- reaction Ru(cyclo[CCHCHCHCH])(Cp)* → Ru(Cp)* + cyclo[CCHCHCHCH]* on Ru/Si-terminated CsCl-type RuSi(110): r2SCAN+rVV10//rev-vdW-DF2 (remark: this method puts whole depositions too far uphill) energy of reaction with all species adsorbed separately 0.37 eV
- CH3CH2OH* + O* → CH3CH2O* + OH* on Ru(0001): rev-vdW-DF2 (remark: not checked against measurements) energy of reaction with all species adsorbed separately -0.02 eV
- N(CH3)2 group transfer from adsorbed Al(N(CH3)2)(CH3)2 to the Al-terminated Al3Ta(110) surface leaving adsorbed Al(CH3)2: r2SCAN+rVV10//rev-vdW-DF2 (remark: this method puts whole depositions too far uphill) energy of reaction with all species adsorbed separately 0.53 eV
- CH3CH2CH2CH2(ads) → CH3CH2CH2CH(ads) + H(ads) on Si-terminated C54-phase TiSi2(111): r2SCAN+rVV10//rev-vdW-DF2 (remark: not checked against measurements) energy of reaction with all species adsorbed separately 0.40 eV